Computed values

crystal & space group & functional & formation energy [eV atom⁻¹] \\
\hline
Al7 Pd2 Y3 & R-3m & DFT (PBEsol) & -0.72 \\